According to MACE-MPA-0 (machine-learned potential), α-AlLiO2 in #166 (+1.6% biaxial strain in the (11-20) plane) has an energy relative to the unstrained cell of 4.561 meV/atom and a mean in-plane stress, positive in tension of 5.319 GPa.